Computed values

Q: What does r²SCAN give for AuScY2C (P4/mmm, no. 123)?
A: The volume is 21.1 Å³ per atom.